crystal	case	theory	remark	E_inc, negative when favourable [eV]
adsorbate-free AlAs(110)	reaction Sn (adatom) + Al (top layer) → Sn (top layer) + Al (adatom) (incorporation of an adatom), 1.36 nm² cell	rev-vdW-DF2//r2SCAN+rVV10	not checked against measurements	0.30